With PBE, we obtain for the (11-20) surface plane of MnHgSSe [P3m1] (8.3-Å-thick slab) a net magnetic moment of 1.25 μB per atom.